First-principles data

Formula, Symmetry, Case, Method, Surface energy [J/m^2]
FeCoB2, Pmn21, "(100) surface, 4.5 Å film", PET-OMat-S (machine-learned potential), 3.0